With r²SCAN+rVV10, we obtain for ZnC2O4·2H2O in C2/c an elastic stiffness constant C46 of -1.0 GPa. Calculations on Fe10O11 in P-1 with r²SCAN+U yield an elastic stiffness constant C24 of -19.5 GPa, an elastic stiffness constant C25 of 3.5 GPa, an elastic stiffness constant C26 of 3.7 GPa, an elastic stiffness constant C34 of -0.3 GPa, an elastic stiffness constant C35 of 3.5 GPa and an elastic stiffness constant C36 of 9.3 GPa. Calculations on V5Mo in Cmmm with r2SCAN yield an elastic stiffness constant C44 of 24.6 GPa, an elastic stiffness constant C55 of 35.6 GPa and an elastic stiffness constant C66 of 87.2 GPa. Calculations on Ba3Mg7Sn4 in C2/m with r2SCAN yield an elastic stiffness constant C46 of -6.0 GPa. With r²SCAN+U, we obtain for Mo2(PO4)(P2O7) in C2 an elastic stiffness constant C46 of -17.8 GPa. Calculations on Ti4GaSnN2 in P-6m2 with r2SCAN yield an elastic stiffness constant C11 of 287 GPa, an elastic stiffness constant C12 of 94.7 GPa, an elastic stiffness constant C13 of 108 GPa, an elastic stiffness constant C33 of 292 GPa and an elastic stiffness constant C44 of 113 GPa. With r²SCAN+U+rVV10, we obtain for MnPdO4 in C2/m an elastic stiffness constant C46 of -46.3 GPa. Calculations on MgNb2O6 in P21/c with r2SCAN yield an elastic stiffness constant C11 of 296 GPa, an elastic stiffness constant C12 of 60.6 GPa, an elastic stiffness constant C13 of 66.6 GPa, an elastic stiffness constant C22 of 142 GPa, an elastic stiffness constant C23 of 82.5 GPa and an elastic stiffness constant C33 of 227 GPa.